Computed values

K6SnI8 (potassium tin iodide) (Fm-3m) | HSE06 | calculated smallest direct band-gap energy E_g,dir: 3.77 eV | bandgap calculated with spin–orbit coupling (SOC): 3.52 eV | calculated minimum direct band gap with spin-orbit coupling: 3.62 eV
Ca-Y-Ni-In compound CaYNi4In2 (Pmm2) | r2SCAN | formation energy from the elements: -0.37 eV atom⁻¹